Simulation summary

| Compound | Symmetry | System | Theory | Remark | Result |
|---|---|---|---|---|---|
| Li4TeO5 | P-1, no. 2 | N_O (site 5 of 5), sublattice concentration 1/20 | PBEsol | - | computed gap between filled and empty levels 0.639 eV |
| (001) AuAg surface | Pmma, no. 51 | 10.0 Å thin film | vdW-DF-cx | - | work function 4.90 eV |
| MgPt5Pd2 | C2/m | Ni substituting for Pd, 1 in 8 | AM05 | - | density of states within about 0.4 eV of the Fermi level 1.048 states/eV per atom |
| Y6In2N | Fm-3m, no. 225 | Tl_In, sublattice concentration 1/8 | vdW-DF-cx | doubtful | density of states within about 0.4 eV of the Fermi level 0.749 states/eV per atom |
| ScRh3B4 | P6_3/m, no. 176 | - | vdW-DF2 | - | density of states within about 0.4 eV of the Fermi level 0.193 states/eV per atom |
| (001) MgCo4Ge6 surface | I-42m, no. 121 | 12.9 Å thin film | vdW-DF3-opt2 | - | work function 5.10 eV |
| BaCoSeSO8 | Cm, no. 8 | - | WC | doubtful: it includes the strain energy of another functional's geometry | energy of mixing from BaCoS2O8 and BaCoSe2O8 in the C2/m structure 3.796 meV/atom |
| Sc4RuRh2Sn | R-3m | - | HSE06 | - | density of states within about 0.4 eV of the Fermi level 0.356 states/eV per atom |
| Ti3AuH3 | Pm-3n, no. 223 | V_Au[0], 28-atom simulation cell | r²SCAN | - | mean outward shift of the defect site's first shell of neighbours -0.051 Å; largest shift of a host atom 0.293 Å |
| Cd5Zn2Se2Te5 | R3m | S substituting for Te (site 1 of 5), 1 in 15 | HSE12 | - | computed widest gap near the Fermi level 1.434 eV; computed gap between filled and empty levels 1.434 eV |
| Sn7Ge2Si5 | Imm2, no. 44 | In_Sn (site 6 of 7), sublattice concentration 1/14 | LDA | doubtful: it includes the strain energy of another functional's geometry | substitution energy 0.18 eV |
| Mg3Cd3S4Te2 | P3m1 | As substituting for Te (next to 3 Cd and 1 Mg), 1 in 8 | B3LYP | doubtful | computed widest gap near the Fermi level 0.517 eV; net spin moment of the cell 0.000 μB; largest spin moment on one atom 0.000 μB |
| Au14AgAl | P4/mmm | neutral Au vacancy (site 1 of 5), 32-atom cell | r²SCAN | - | mean outward shift of the defect site's first shell of neighbours -0.067 Å; largest shift of a host atom 0.081 Å |
| Ba2GaSe | P21/m | - | PBEsol | - | density of states within about 0.4 eV of the Fermi level 0.657 states/eV per atom |
| Hf3ZrTa4Nb4 | Cm, no. 8 | - | PBEsol | - | computed band gap 0.00 eV |
| stannite Cu2HgSnTe4 | - | Re_Hg, sublattice concentration 1/4 | MS-PBEl | doubtful: it includes the strain energy of another functional's geometry | substitution energy 3.13 eV |